First-principles data

monoclinic yttrium niobate (space group P2/c), -2.4% uniaxial strain along [100] by DFT-HSE06 -> computed Eg^dir 5.403 eV, E_strain 5.575 meV/atom, uniaxial normal stress (compression negative) -6.046 GPa; vs experimental value: unstrained YNbO4 (C2/c): optical gap = 4.3 eV (luminescence excitation spectrum)
tetragonal La1 Na1 O1 Se1 (space group P4/nmm) by DFT-r2SCAN -> lattice parameter along the a axis 4.185 Å, c 9.716 Å, ρ_calc 5.012 g/cm3, mean nearest-neighbour distance 2.616 Å
orthorhombic C1 Hf4 N3 (space group Pmmm) by DFT-PBEsol (remark: doubtful: two programs disagree under PBEsol) -> compression modulus 275 GPa
tetragonal yttrium scandium niobium germanide YScNb2Ge2 (space group P4mm) by PET-MAD-S 1.6 (machine-learned potential) -> lowest Γ-point phonon frequency excluding acoustic modes (imaginary reported as negative) 111.7 1/cm
orthorhombic gold silicide Au3Si (space group Pmm2) by mBEEF (remark: doubtful: it includes the strain energy of another functional's geometry) -> ΔHf 0.14 eV per atom
monoclinic lanthanum(III) selenide (space group P21/m) by PET-OMAD-S (machine-learned potential) -> mean κ_lat (T = 300 K) 1.329 W m⁻¹ K⁻¹, Tr(κL)/3 at 300 K with zero isotopic mass variance 1.333 W m⁻¹ K⁻¹
Sr2CdAsSb (space group Cmc21) by DFT-PBEsol -> V/N 30.3 Å^3/atom
trigonal magnesium cadmium oxide Mg2CdO3 (space group P-3m1), at 6 GPa by AM05 -> V/N 10.3 Å^3/atom